- Y5RuIr4 in P4/mmm, (110) surface, 9.6 Å film: DFT-PBEsol work function 3.71 eV
- Al2PtBa in R3m: SevenNet-0 (machine-learned potential) formation energy -0.80 eV/atom
- KO2Cl in Cmcm, Te substituting for Cl, 1 in 8: DFT-HSE06 lattice constant a 6.255 Å, lattice constant b 6.550 Å, lattice constant c 7.475 Å, mean distance from the doped site to its 2 nearest neighbours 1.851 Å, change in volume per atom 1.785 %
- InRh3Mg2 in Cmmm, neutral In vacancy, 54-atom host supercell, chemical potentials taken from the elemental phases: PET-MAD-S 1.6 (machine-learned potential) formation energy 3.75 eV
- Zn3NiZr in P21/m: r²SCAN+rVV10 volume 14.7 Å³/atom
- MoTe2, sheet: HSE12+SOC electron affinity 3.59 eV
- PtTe, (101) surface slab, t ≈ 14 Å, outermost Te atoms replaced with S: DFT (LDA) ionization energy 5.64 eV
- GdRu2B2 in Fddd, (010) surface, 8.9 Å film: HSEsol calculated band gap 0.00 eV